- (Sr, Ta) co-doped TiO₂ in the α-PbO₂ structure (1 Sr and 2 Ta on Ti sites per 16 f.u.), lowest-energy config. found, stress σ = 0, s.g. P1: HSE06 on r²SCAN+rVV10 geometries (remark: not checked against measurements; the α-PbO2-type cell is partly reconstructed; the α-PbO2-type cell's phonons weren't tested) calculated band gap 4.29 eV
- SiH₂I adsorbed on the Si-terminated Mo₃Si(110) surface pre-covered by 7.4 Br nm⁻², surface cell area 1.35 nm²: rev-vdW-DF2 (remark: the layer rearranges into a higher form than its reference, and a lower one may exist) shortest bond from adsorbate Si to surface Si 2.31 Å, shortest bond from adsorbate Si to surface Mo 2.76 Å, shortest bond from adsorbate H to surface Mo 1.89 Å, longest Si-H bond length within the adsorbate 1.62 Å, Si-I bond length within the adsorbate 2.45 Å
- clean IrO₂(110), etch step *Ir + *OH + HBr(g) → *Ir-Br + H2O(g) (HBr turning OH into H2O; once the site has reacted with 1 HBr), 1.20 nm² surface cell: r²SCAN+rVV10 (remark: not checked against measurements; no saddle was found) activation barrier (from the start of the path) 0.00 eV
- bare (111)-oriented aluminum surface, N atom (in C6H14N; bonded to 2 C, and to Al of the surface) of the adsorbed product of the step SiH3(NiPr2) → SiH3* + NiPr2*, coverage 0.91 × 10¹⁴ cm⁻²: PBEsol ΔSCF on r²SCAN+rVV10 geometries (remark: not checked against measurements; the product may have lower forms) core-level N 1s binding-energy shift (relative to N bonded to 2 C and Si in gaseous SiH3(NiPr2), after adding the adsorbate-free surface's work function) -2.44 eV
- surface reaction Al(C₂H₅)* ⟶ Al* + C₂H₅* over aluminum-terminated NiAl (100): RPBE//rev-vdW-DF2 (remark: this method puts whole depositions too far uphill) reaction energy (each species adsorbed separately) 0.02 eV
- bare (0001)-oriented titanium surface, ordered monolayer of the amine C18H39N (R-NH2 → RNH2*, R = octadecyl), packing density 5.39 molecules/nm², 2 per supercell: r²SCAN+rVV10 on rev-vdW-DF2 geometries (remark: this kind of calculation missed its lab check; r2SCAN+rVV10's magnetism here may be an artefact; such changes were mostly too negative; without spin, though the layer may be magnetic; its size may be too small, as electrons may leak into the layer) change in work function on coating -3.13 eV
- bare (111)-oriented copper surface, C atom (in a molecule with no bond to the surface; bonded to H and 2 C; one of 2 alike) of intact adsorbed pyrrole, coverage 1.14 × 10¹⁴ cm⁻²: RPBE ΔSCF on r²SCAN+rVV10 geometries (remark: its lab check passed, but had no case like this; a charge-transfer final state, so the main line may lie higher) core-level C 1s binding energy (from the Fermi level, calibrated to one measured line) 284.58 eV
- Si, S on a lattice site (SSi), +2 charge state, Td symmetry: HSE06 at r²SCAN's lattice mean distance from S to 4 Si neighbours (for the defect's S, 64-site cell, one k-point) 2.426 Å
- the reaction H2* → 2 H* on Si-terminated C54-TiSi2(111) precovered with 10.3 Cl per nm², 1.36 nm² cell: harmonic transition-state theory on r²SCAN+rVV10//rev-vdW-DF2 (remark: the same calculation in rev-vdW-DF2 missed its lab check on clean surfaces' barriers; the surface itself rearranges; the layer rearranges into a lower form than its reference; an adsorbed state may be short-lived; the layer has a lower arrangement that the search missed; the barrier may be far too high, as the path may not begin at the reactant's lowest pose; counts from the reactant's rearranged layer; the top may be too high, as its layer is in a higher form than the reactant's; may include a further rebuilding of the surface) log10 of the forward rate constant in s⁻¹ (200 °C) 5.8, log10 of the forward rate constant in s⁻¹ (300 °C) 6.5, log10 of the forward rate constant in s⁻¹ (400 °C) 6.9
- amorphous phase of In-Ga-Zn-O with 2:3:1 cation stoichiometry, Zn atom (neighbours O at 1.85, 1.89, 2.07 and 2.13 Å; nearest metal Zn at 2.75 Å), quenched structure 8, no defects: r²SCAN (remark: not checked against measurements; a learned potential made the glass) initial-state Zn 1s binding-energy shift (relative to its element's mean in the defect-free film) 0.30 eV
- CH₃CHCHC* dissociation to CH₃CCHC* + H* at the (100) surface of iridium: optB88-vdW//rev-vdW-DF2 (remark: not checked against measurements) reaction energy (each species adsorbed separately) -0.14 eV
- Ta monomer on Mg(0001): r²SCAN+rVV10 distance to the nearest Mg atom (at its lowest site) 2.76 Å, height above the clean surface's outermost atom (at its lowest site) 1.83 Å, magnitude of its Hirshfeld spin moment (at its lowest site) 3.28 μB
- acetylacetone (enol) adsorbed on bare Ru(10-10), coverage 1.09 × 10¹⁴ cm⁻², molecular state: r²SCAN+rVV10 shortest bond from adsorbate C to surface Ru 2.14 Å, shortest bond from adsorbate O to surface Ru 2.03 Å, shortest bond from adsorbate H to surface Ru 1.93 Å, largest change in C-O bond length on adsorption 0.127 Å, largest change in C-C bond length on adsorption 0.122 Å, largest change in C-H bond length on adsorption 0.068 Å
- Si₂N₂O (space group No. 36), F replacing O complexed with F replacing O (FO–FO), charge -1, spin 1/2, about Cs symmetry, nucleus: F with 2 Si at 1.91 to 1.92 Å, part of the defect, 1.91 Å from the atom with the most spin: HSE (remark: this charge is never the stable one; in a test radical the isotropic part was over 25% off the all-electron value) isotropic ¹⁹F hyperfine coupling a 468 MHz, axial ¹⁹F hyperfine coupling b (A∥ = a + 2b) 145 MHz
- A-type La₂O₃, Zn replacing La (ZnLa), charge +1, spin 1, about Cs symmetry, nucleus: La with 7 O at 2.30 to 2.70 Å, 2.7 Å from the atom with the most spin, mean of 2 alike: HSE (remark: a lower, rearranged state exists; the isotropic part lacks core polarization) isotropic ¹³⁹La hyperfine coupling a -4.46 MHz, axial ¹³⁹La hyperfine coupling b (A∥ = a + 2b) 12.7 MHz
- the aqueous cleavage of the Ge-Si bond of GeH2F-SiH3 (a cluster model of SiGe) by F⁻, 3 further explicit waters, etchant at 1 mol/L, direct path with no adduct: PBE0-D3(BJ)/SMD//B3LYP-D4 (remark: this method missed its lab check; ωB97M-V's barriers for Ge and SiGe are far above those from measured etch rates) Gibbs energy barrier at 25 °C (largest rise from the reactants or any minimum reached first) 148.7 kJ/mol, log10 of the Eyring rate per bond in s⁻¹ (25 °C, 1 mol/L of etchant) -13.3
- gas-phase ion-pair formation e⁻ + MnMe(CO)3 → MnMe(CO)2⁻ + CO⁺ + e⁻: CCSD(T)//ωB97X-D3(BJ) (remark: not checked against measurements; some of this molecule's thresholds have a large triples correction; a ground state's spin is unsure) thermochemical threshold energy at 0 K 13.91 eV
- Al2O3 on As-terminated In0.5Ga0.5As(001), As atom (bonded to 1 H at 1.52 Å, 1 Ga at 2.45 Å and 2 In at 2.60 to 2.61 Å; bonded to the added H; 9.4 Å into the In0.5Ga0.5As from the other interface) at As on Ga's site with added H (charge +1; 8.8 Å into the In0.5Ga0.5As from the interface) in a stack: HSE (remark: one small model of the interface; the alloy is an ordered stand-in) intrinsic-atomic-orbital (IAO) charge of As (ground state) -0.13 e
- amorphous In-Ga-Zn oxide (In:Ga:Zn = 2:1:2), O atom (bonded to 1 In and 3 Zn; 3.78 Å from the defect) at an O vacancy (charge +2; the missing O was bonded to 2 In, 1 Ga and 1 Zn; nearest metals Ga at 1.6 Å, Zn at 1.9 Å, In at 2.5 Å, In at 2.7 Å and In at 3.3 Å): r²SCAN (remark: such values missed their lab check; a learned potential made the glass; includes a lasting rearrangement of the glass) quadrupole coupling C_Q of ¹⁷O 1.91 MHz, field-gradient asymmetry η 0.71
- zinc-blende GaP (space group F-43m), Cd on Ga's site next to Zn on Ga's site, charge -1, spin 1/2, about Cs symmetry, nucleus: Ga with 4 P at 2.31 to 2.37 Å, 2.31 Å from the atom with the most spin, mean of 2 alike: PBEsol on HSE06 geometries net spin on the atom (in its Voronoi cell) 0.003 electrons
- cubic BAs (space group F-43m), C on As's site next to interstitial H, charge 0, C3v symmetry, atom: the defect's H, with 1 C and 1 B as neighbours: r²SCAN bond angle C-H-B 180 degrees
- 4H-SiC, Mo replacing Si (MoSi), 4H polytype, charge 0, spin 1, on the quasi-cubic site of Si, about C3v symmetry, nucleus: C with 4 Si at 1.87 to 1.90 Å, 4.76 Å from the atom with the most spin, mean of 6 alike: PBEsol on HSE06 geometries isotropic ¹³C hyperfine coupling a 1.90 MHz, axial ¹³C hyperfine coupling b (A∥ = a + 2b) 0.20 MHz, net spin on the atom (in its Voronoi cell) 0.003 electrons
- oxygen interstitial (O_i) in a-In-Ga-Zn-O with In:Ga:Zn = 3:1:1, averaged across sites: HSE06 (relaxed in HSE06) + transition-state theory with r²SCAN prefactors (remark: a learned potential made the glass; not checked against measurements; it may sooner change its charge at most sites; a lower hop is often missed) log10 of the lowest-barrier hop's rate per second (charge 0, the O-O bond passes to another pair of O, at 100 °C) -5.4, log10 of the lowest-barrier hop's rate per second (charge 0, the O-O bond passes to another pair of O, at 250 °C) 0.0, log10 of the lowest-barrier hop's rate per second (charge 0, the O-O bond passes to another pair of O, at 400 °C) 3.0
- insertion reaction TaBr₅ + GeH₂ → Ta(GeH₂Br)Br₄ in the gas phase: PBE0-D3(BJ)//ωB97X-D3(BJ) (remark: the same calculation in ωB97M-V missed its lab check on transition metals' reaction enthalpies; the bond is only partly broken in the product) reaction enthalpy at 298 K -174.3 kJ/mol